FeV7 (#139) by DFT-r2SCAN -> average spin moment per Fe atom including induced moments 1.34 Bohr magnetons